Simulation summary

- cubic indium oxide, pair made of molybdenum substituting for indium and aluminum substituting for indium (MoIn–AlIn), charge +1, spin 1, on the In site with 6 O at a mean 2.18 Å and the In site with 6 O at a mean 2.19 Å, about C1 symmetry, nucleus: In with 6 O at 2.16 to 2.28 Å, 3.38 Å from the atom with the most spin: HSE e²Qq/h of ¹¹⁵In 181 MHz, asymmetry parameter of the electric-field-gradient (EFG) tensor 0.26, integrated spin magnetization in the atom's Voronoi volume 0.010 electrons, integrated s spin density inside the atomic PAW sphere 0.008 electrons, N_p↑ − N_p↓ in the atom's PAW sphere 0.003 electrons, d contribution to the site's PAW-sphere spin magnetisation 0.001 electrons